compound, space group, theory, enthalpy of formation [eV/atom]
TlInCdGeSe4, I222, rev-vdW-DF2, -0.40
W2MoGe2Si4, I4mm, SevenNet-l3i5 (machine-learned potential), -0.26